Simulation summary

Zr8Si (I4/mmm); PET-OMat-S (machine-learned potential) (remark: without LO-TO splitting); top optical phonon 238 cm⁻¹
alpha-quartz SiO2 (P3221), Na substituting for Si, 16.7% Na; DFT-PBEsol (remark: doubtful: the cell's symmetry or starting geometry may have kept it from a lower structure); net spin moment of the cell 3 μB; largest spin moment on one atom 0.606 μB
tetragonal CaGa3Al (I4mm, #107); DFT-r2SCAN; lattice constant a 4.341 Å; lattice constant c 10.71 Å
monoclinic V9Ir (C2/m, #12), (010) facet, 8.4 Å thick film; BEEF-vdW (remark: doubtful: it includes the strain energy of another functional's geometry); surface energy 2.69 J/m²